First-principles data

| crystal | symmetry | case | method | remark | result |
|---|---|---|---|---|---|
| Cr3Fe2Al6 intermetallic | Immm, orthorhombic | - | GGA-PBEsol | doubtful: the cell and its end members may not have kept one structure | E_mix (ref. Fe5Al6 and Cr5Al6, both Immm) 18.62 meV per atom |
| SrAuSn2 intermetallic | Cmcm, orthorhombic | (001) surface, 4.6 Å film | r²SCAN | doubtful | density of states N(E) averaged over approximately E_F ± 0.2 eV 0.866 states/eV per atom |